wurtzite Zn$_{0.67}$Mg$_{0.33}$O(0001) capacitor with Hf(0001) electrodes under short-circuit boundary conditions, 8 cation planes thick, ordered alloy with zigzag chains of the rarer cation, hcp Hf strained to fit the film, single domain, planes counted from the interface that the polarization points away from by r²SCAN+rVV10 (remark: not checked against measurements; an interface reacted) => out-of-plane polar cation-anion offset in cation plane 7 0.71 Å, out-of-plane polar cation-anion offset in cation plane 8 -2.97 Å